When GePN3 (P21) is calculated with r2SCAN, the mean atomic volume is 11.9 Å³/atom. When Li2MnSiS4 (I-4) is calculated with HSE06, the magnetization M is 0.00 μB/atom. We ran r2SCAN on epsilon-Co3N and found that its magnetization M is 0.00 μB/atom. We ran r2SCAN+U on the Bi2FeGaO6(100) surface (Pc) and found that its γ_surf is 0.71 J/m2.